| Formula | Case | Functional | Total intrinsic atomic orbital charge on the outer waters [e] |
|---|---|---|---|
| aqueous [Pb(C2H3N3)(H2O)5]²⁺ | pentagonal pyramidal, singlet, ligand bound by 1 ring N, protonated at ring N; ligand, in any protonation state: 1,2,4-triazole | ωB97M-V/SMD//B3LYP-D4 with 12 explicit outer waters | 0.50 |
| aqueous [Zn(C3H5NO2S)(H2O)2] | trigonal bipyramidal, singlet, ligand bound by 1 amine N, 1 carboxyl O and 1 thiol S; ligand, in any protonation state: L-cysteinate | ωB97M-V/SMD//B3LYP-D4 with 12 explicit outer waters | -0.08 |
| [Cu(NH3)5]²⁺(aq) | square pyramidal, doublet | ωB97M-V/SMD//B3LYP-D4 with 12 explicit outer waters | 0.18 |
| aqueous [Co(CN)(H2O)5]⁺ | octahedral, quartet, ligand bound by 1 C; ligand, in any protonation state: cyanide | ωB97M-V/SMD//B3LYP-D4 with 12 explicit outer waters | 0.38 |